{"formula": "β-Si₃N₄(0001) with NH₂ and NH coverages of 6.0 and 6.0 nm⁻²", "case": "band of the symmetric N-H stretch of NH2 bonded to Si (one mode per cell) at the reacting site after the step Mo(CO)6 → Mo(CO)5* + CO, 1.5 nm² cell", "xc": "DFT-PBEsol", "remark": "the product may have lower forms", "average length of the stretching bonds [Å]": 1.024}
{"formula": "amorphous SiO2 with 4.1 OH per nm²", "case": "band of the Si-O stretch of OH bonded to Si (mixed with the motion of the slab's own bonds; the higher in wavenumber of 2 such; 2 modes per cell) at the reacting site after the step O-H* + SiMe2(NMe2)2 → O-SiMe(NMe2)2* + CH4, 1.5 nm² cell", "xc": "rev-vdW-DF2", "remark": "one small patch, and a learned potential made the glass; the product may have lower forms", "average length of the stretching bonds [Å]": 1.616}